{"formula": "hexagonal Y2ZrIr3", "sg": "#194", "xc": "DFT-r2SCAN", "Y 4d PDOS per atom integrated over occupied states": 2.1, "Y 4d-band center vs. EF (occupied states) [eV]": -2.60, "Zr 4d PDOS per atom integrated over occupied states": 3.1, "Zr 4d-band center vs. EF (occupied states) [eV]": -2.78, "Ir 5d PDOS per atom integrated over occupied states": 8.0, "Ir 5d-band center vs. EF (occupied states) [eV]": -2.91}